Be2Nb3 (P4/mbm): theory against experiment

### Lattice constant c
| source | value | notes |
|---|---|---|
| r²SCAN | 3.363 Å | calculated |
| experiment | 3.35 Å | D5a |
| experiment | 3.36 Å | - |